Calculated properties

Within DFT (PBEsol), Zn6HfO8 [Fm-3m] (remark: doubtful) is found to have a mean electronic relative permittivity of 5.150 and a long-wavelength refractive index (mean over directions) of 2.269.